DFT results

beta-carborundum, C on the Si site complexed with B incorporated on the Si sublattice, 3C polytype, charge 0, spin 1/2, about Cs symmetry, nucleus: C with 1 C at 1.57 Å and 2 Si at 1.91 Å, with the most spin / HSE06 / smallest-magnitude principal value of the ¹³C hyperfine tensor 37.4 MHz / intermediate-magnitude principal value of the ¹³C hyperfine tensor 39.0 MHz / ¹³C hyperfine tensor eigenvalue with the largest absolute value 220 MHz / core-polarization contribution to the ¹³C isotropic hyperfine coupling constant -70.7 MHz
carbon (Fd-3m), substitutional Os impurity, charge +1, spin 1/2, about D2d symmetry, nucleus: C with 4 C at 1.51 to 1.56 Å, 2.59 Å from the atom with the most spin, mean of 8 alike / HSE06 / smallest-magnitude principal value of the ¹³C hyperfine tensor 6.92 MHz / intermediate-magnitude principal value of the ¹³C hyperfine tensor 7.15 MHz / ¹³C hyperfine tensor eigenvalue with the largest absolute value 11.7 MHz / core-polarization contribution to the ¹³C isotropic hyperfine coupling constant -0.76 MHz